Crystal & Symmetry & Case & Functional & Remark & Resonant phonon-scattering frequency [THz] \\
\hline
4H-SiC & No. 186 & Br$_{\mathrm{C}}$ center, 4H host, defect with net charge +3 on the hexagonal carbon lattice site & HSE06 (partly with r2SCAN force constants) + T-matrix & not checked against measurements; the defect's scattering is probably a little low; a weak resonance can come from the cell's size; from a small supercell, whose images affect the defect strongly & 5.0 \\
diamond cubic Si & Fd-3m & Ni on Si's site, neutral & r2SCAN + T-matrix & not checked against measurements; the change in the bonds probably reaches beyond the atoms calculated; rough, as its electronic state depends on the k-points; rough, as an atom is too loosely held to be harmonic & 1.2 \\
wurtzite AlN & P63mc & H on N's site, charge -1, 1 unpaired electron, H relaxed off the site, like an interstitial beside a vacancy & PBEsol (partly with r2SCAN force constants) + T-matrix & not checked against measurements; the defect's scattering is probably a little low; a weak resonance can come from the cell's size; leaves out scattering by the defect's spin or reorientation; the change in the bonds probably reaches beyond the atoms calculated; from a small supercell, whose images affect the defect strongly & 3.3 \\
wurtzite BeO & P63mc & Hf on Be's site, charge +2 & PBEsol (partly with r2SCAN force constants) + T-matrix & not checked against measurements; the defect's scattering is probably a little low; a weak resonance can come from the cell's size; rough, as a distortion around the defect is nearly unstable & 2.5 \\
ZB InP & - & vacancy on In's site, net charge -3 e & HSE06 (partly with r2SCAN force constants) + T-matrix & not checked against measurements; the defect's scattering is probably a little low; a weak resonance can come from the cell's size; the change in the bonds probably reaches beyond the atoms calculated; from a small supercell, whose images affect the defect strongly; a lower structure may have been missed; this charge state may not be the stable one & 3.1 \\
zinc-blende Ge$_{0.5}$Si$_{0.5}$ & - & O$_{\mathrm{i}}$ center, ordered model, charge q = 0 & r2SCAN + T-matrix & not checked against measurements; the real, disordered material conducts heat much less well; rough, as an atom is too loosely held to be harmonic & 1.1 \\
alpha-Al$_2$O$_3$ & No. 167 & Si$_{\mathrm{O}}$ center, q = +4, off-site relaxation to a geometry resembling Si_i + neighboring vacancy & HSE06 (partly with r2SCAN force constants) + T-matrix & not checked against measurements; the defect's scattering is probably a little low; a weak resonance can come from the cell's size & 3.7 \\
cubic BAs & - & Zn$_{\mathrm{i}}$ center, net charge +2 e & HSE06 (partly with r2SCAN force constants) + T-matrix & not checked against measurements & 3.7 \\